The band of the Si-O stretch of O bonded to Hf and Si (one mode per cell) at the reacting site after the step HfCl4 → HfCl3* + Cl* on clean low-quartz SiO2(0001) terminated by siloxane bridges (lateral cell size 1.4 nm²) was studied in DFT (PBEsol) (remark: the product may have lower forms), where its average length of the stretching bonds equals 1.620 Å.